Crystal  Space group  System  Method  Remark  Result
monoclinic In8S6SeTe  No. 8  -1.5% biaxial strain in the (010) plane  DFT-PBE  doubtful: the result may have an error that comes from the set-up or the analysis  effective mass of electrons 0.35 m_0
monoclinic BIn5N6  No. 8  -  PET-MAD-S 1.6 (machine-learned potential)  without LO-TO splitting  top zone-centre optical mode 1029 cm^-1